Simulation summary

Compound	Space group	System	Theory	Remark	Result
clean Si0.25Ge0.75(001)-2×1	-	band of the bend of SiH bonded to two Cl and Si (the lower in wavenumber of 2 such; one mode per cell) at the reacting site after the step SiH2Cl2(g) → SiHCl2* + H* (at the two atoms of one dimer (bare Si and bare Si)), 2.5 nm² cell	rev-vdW-DF2	the product may have lower forms	harmonic wavenumber 711 cm-1
rhombohedral ZnInGaO4	R3m	point defect Ti(Ga), modeled as ordered, 1 x 10^20 defects per cm^3 of charge +1, ignoring phonon scattering by free carriers, mean over all directions	r²SCAN + T-matrix and Boltzmann transport	this method missed its lab check on dopants that give free carriers; the defect's scattering is probably a little low; the real, disordered material conducts heat much less well	lattice thermal conductivity at 200 K 41.6 W/(m K); lattice thermal conductivity at 400 K 16.9 W/(m K); lattice thermal conductivity at 600 K 10.6 W/(m K)
MoOCl4* → MoCl4* + O* on the Mo/N-terminated β-Mo2N(001) surface	-	-	rev-vdW-DF2	this method puts whole depositions too far uphill	reaction energy (each species adsorbed separately) -0.15 eV
a 2-atom Fe cluster on monolayer WSe2	-	lowest flat-lying form	r²SCAN+rVV10	the flat form isn't level	shortest Fe-Fe distance within the cluster 2.21 Å; shortest distance to a surface Se atom 2.31 Å; net Bader charge on the cluster 0.53 e; net Hirshfeld spin moment on the cluster 6.2 μB; adhesion energy against the free cluster frozen in this shape (positive if bound) 1.50 eV
gaseous XeF2	-	name: xenon difluoride	binary-encounter-Bethe (BEB) theory on Hartree-Fock orbitals with an ωB97M-V threshold	not checked against measurements	electron-impact ionization rate coefficient (Maxwellian electrons, kT = 2 eV) 4.8e-17 m³/s; electron-impact ionization rate coefficient (Maxwellian electrons, kT = 3 eV) 5.6e-16 m³/s; electron-impact ionization rate coefficient (Maxwellian electrons, kT = 5 eV) 4.9e-15 m³/s; electron-impact ionization rate coefficient (Maxwellian electrons, kT = 10 eV) 3.2e-14 m³/s
TiO2 in the rutile structure	-	(101) film at -3% biaxial strain, space group P21/c, the ideal rutile cell's axes	PBEsol on r²SCAN+rVV10 geometries	not checked against measurements	mean Born effective charge of Ti along a 6.58 e; mean Born effective charge of Ti along b 6.41 e; mean Born effective charge of Ti along c 7.52 e; mean Born effective charge of O along a -3.29 e; mean Born effective charge of O along b -3.20 e; mean Born effective charge of O along c -3.76 e
zircon-type HfSiO4	-	point defect Al(Si), net magnetization 1 μB (q = 0), 0 μB (q = -1)	hybrid DFT (HSE06)	the same atoms are lower as another defect; the carrier changes its orbital on the way; from an extrapolated curve; such barriers missed their lab check, and real ones can be far lower	classical capture barrier from the configuration-coordinate curves (hole capture at charge -1) 0.04 eV; Marcus capture barrier (hole capture at charge -1) 0.06 eV
amorphous indium gallium zinc oxide with an atomic ratio of In:Ga:Zn = 2:1:2	-	Zn atom (bonded to 4 O; 3.06 Å from the defect) at an O vacancy (charge 0; the missing O was bonded to 2 In and 2 Zn; nearest metals In at 2.0 Å, In at 2.2 Å, Zn at 2.6 Å, Zn at 3.1 Å and In at 3.7 Å)	DFT (r2SCAN)	such values missed their lab check; a learned potential made the glass; it may ionize in a larger cell	quadrupole coupling C_Q of ⁶⁷Zn 25.7 MHz; field-gradient asymmetry η 0.75